DFT results

Q: What does optB86b-vdW give for TiIr [Cmmm] (remark: without LO-TO splitting)?
A: The top optical phonon is 300 cm-1.

Q: What does DFT-r2SCAN give for tetragonal ScNi₂Si₂ [#139] (remark: without LO-TO splitting)?
A: The top optical phonon is 463 cm-1.

Q: What does DFT-PBEsol give for tetragonal Y₂BiO₂ [#139] (+4.5% uniaxial strain along [100], other dimensions held) (remark: without LO-TO splitting)?
A: The top optical phonon is 510 cm-1.

Q: What does DFT-PBEsol give for rhombohedral Ca₄P₂ClI [#166] (remark: without LO-TO splitting)?
A: The top optical phonon is 313 cm-1.